Calculated properties

Within r²SCAN+rVV10, Hf7Se12S2 (space group #147) is found to have a theoretical band gap of 0.89 eV.
Within r²SCAN+U, NaMo2(PO4)3 (space group C2) is found to have a net magnetic moment of 0.00 μB/atom.
Within r²SCAN, Ta3Ru4In2(0 0 1) (space group #139) is found to have a work function of 4.31 eV.
Within r²SCAN, Y3BiO7 (space group #2) is found to have a density of 6.41 g/cm³, an energy above competing phases of -33 meV/atom and a cohesive energy of 6.14 eV/atom.
KPtGa6(2 0 1) (space group #123) was studied in r²SCAN+rVV10, where its surface energy equals 0.91 J/m2.
Within r²SCAN, Mn5Pt6Sb5 (space group #82) is found to have a largest atomic moment of 4.26 μB, a magnetisation of 0.84 T, a size of the spin polarisation at Fermi level of 3 % and a lead of parallel spins over the best other order of 59 meV per magnetic atom.
Within r²SCAN+D4, ThI2Br2 (space group #12) is found to have a volume of 40.7 Å³/atom.
Within r²SCAN, Cu2HgO4 (space group #88) (elements: metals) is found to have an energy of the cheapest swap of two unlike atoms of 2.44 eV.
Ba2Pd6Si(0001) (space group #166) was studied in r²SCAN, where its work function equals 2.58 eV.
Ba35ZnO36 (space group #1) was studied in r²SCAN0, where its density equals 6.21 g/cm³ and its energy above competing phases equals 41 meV/atom.
Ni2V4MoO15(0 0 1) (space group #2) was studied in HSE06, with the vacuum from r²SCAN+rVV10, where its electron affinity by HSE06 at the most stable face equals 5.72 eV.
Hf2RuGe2 (space group #65) was studied in r²SCAN, where its formation energy equals -0.39 eV/atom.
Within r²SCAN+rVV10, Hf2Se3 (space group #70) is found to have a net magnetic moment of 0.00 μB/atom.
As measured, SrRuO3 (orthorhombic, Pnma) has a density of 6.484 g/cm³. SrRuO3 (SRO) (space group #63) was studied in r²SCAN, where its density equals 6.47 g/cm³, its energy above competing phases equals 33 meV/atom and its cohesive energy equals 5.34 eV/atom.
In experiments on SnS (herzenbergite, Pnma), the formation enthalpy is -24 kcal/mol, or -0.52 eV/atom. Within r²SCAN+rVV10, SnS (tin monosulfide) (space group #82) is found to have a formation energy of -0.39 eV/atom.
Cs2HfCl6 (cesium hafnium chloride) (space group #225) was studied in HSE06+D3, where its volume equals 30.2 Å³/atom.
LiY9C6 (space group P-31m) was studied in r²SCAN, where its theoretical band gap equals 0.00 eV.
Ba3In2O6 (space group R-3c) was studied in r²SCAN, where its formation energy equals -2.43 eV/atom.
Within r²SCAN+U, AlIrV2O8 (space group #12) is found to have a shear modulus of 64 GPa and a Young's modulus of 172 GPa.
Within PBEsol, Ni2Ge (dinickel germanide) (space group #11) is found to have a bulk modulus of 175 GPa.
KZr2Se4 (space group #63) was studied in r²SCAN+rVV10, where its formation energy equals -1.56 eV/atom.
AlSi3C3N (space group #156) was studied in HSE06, where its net magnetic moment equals 0.00 μB/atom.
Within r²SCAN, CsW9N12 (space group #189) is found to have a density of 11.31 g/cm³, an energy above competing phases of 134 meV/atom, a cohesive energy of 6.32 eV/atom and a states at Fermi level of 0.13 per eV per atom.
Within r²SCAN, Hf8In4N5 (space group #166) is found to have a volume of 16.0 Å³/atom.